When the gas-phase dissociative ionization e⁻ + Zn(acac)2 → Zn(acac)⁺ + acac + 2 e⁻ (acac: acetylacetonato) is calculated with r2SCAN-D4//ωB97X-D3(BJ) (remark: not checked against measurements), the thermochemical threshold energy at 0 K is 11.12 eV. We ran PBE0-D3(BJ)//ωB97X-D3(BJ) on the electron-impact fragmentation of ScHCl2 gas into the cation ScCl2⁺ and the atomic anion H⁻ (remark: not checked against measurements) and found that its thermochemical threshold energy at 0 K is 9.37 eV. When the gas-phase dissociative electron attachment e⁻ + NbF5(AsH3) → NbF4(AsH3)⁻ (as loosely held pieces) + F is calculated with PBE0-D3(BJ)//ωB97X-D3(BJ) (remark: not checked against measurements; a ground state's spin is unsure), the thermochemical threshold energy at 0 K is 4.02 eV. We ran B2GP-PLYP-D3(BJ)//ωB97X-D3(BJ) on the gas-phase dissociative ionization e⁻ + Mo(NtBu)2Cl2 → Mo(NtBu)2Cl⁺ + Cl + 2 e⁻ (remark: not checked against measurements) and found that its thermochemical threshold energy at 0 K is 11.40 eV. We ran B2GP-PLYP-D3(BJ)//ωB97X-D3(BJ) on the gas-phase reaction e + TiCl4(AsH3) → AsH3⁺ + TiCl4 + 2e (remark: not checked against measurements) and found that its thermochemical threshold energy at 0 K is 9.81 eV. When the gas-phase dissociative ionization e⁻ + SiF2(NEtMe) → SiF2 + NEtMe⁺ (rearranged) + 2 e⁻ is calculated with ωB97M-V//ωB97X-D3(BJ) (remark: not checked against measurements), the thermochemical threshold energy at 0 K is 7.02 eV. When the gas-phase electron-impact dissociative ionization SiOF + e⁻ → F⁺ + SiO + 2e⁻ is calculated with ωB97M-V//ωB97X-D3(BJ) (remark: not checked against measurements), the thermochemical threshold energy at 0 K is 20.91 eV. When dissociative electron attachment to gas-phase SiH3Cl yielding SiH3⁻ + Cl is calculated with B2GP-PLYP-D3(BJ)//ωB97X-D3(BJ) (remark: not checked against measurements), the thermochemical threshold energy at 0 K is 3.33 eV. We ran PBE0-D3(BJ)//ωB97X-D3(BJ) on the gas-phase dissociative electron attachment e⁻ + nPrSH → CH2CH2SH⁻ (as loosely held pieces) + CH3 (parent molecule: 1-propanethiol) (remark: not checked against measurements) and found that its thermochemical threshold energy at 0 K is 1.86 eV. We ran r2SCAN-D4//ωB97X-D3(BJ) on dissociative electron capture by gaseous CF3CHF to form the CF3⁻ anion and neutral CHF (parent molecule: 1,2,2,2-tetrafluoroethyl radical) (remark: not checked against measurements) and found that its thermochemical threshold energy at 0 K is 2.46 eV. We ran r2SCAN-D4//ωB97X-D3(BJ) on the electron-impact fragmentation of AlH2F gas into the cation AlH2⁺ and the atomic anion F⁻ (remark: not checked against measurements) and found that its thermochemical threshold energy at 0 K is 10.65 eV. When the gas-phase dissociative ionization e⁻ + GeMe(NH2)2 → GeMe(NH2) + NH2⁺ + 2 e⁻ is calculated with ωB97M-V//ωB97X-D3(BJ) (remark: not checked against measurements), the thermochemical threshold energy at 0 K is 12.94 eV.